| crystal | space group | method | remark | result |
|---|---|---|---|---|
| KAgGeS$_{3}$ | P2$_{1}$, No. 4 | r2SCAN+D3(BJ) | doubtful: it includes the strain energy of another functional's geometry | E$_{form}$ -0.74 eV atom⁻¹ |
| KAgO | F$\bar{4}$3m, No. 216 | DFT (PBE) | without LO-TO splitting | highest optical phonon frequency at Γ 226 cm-1 |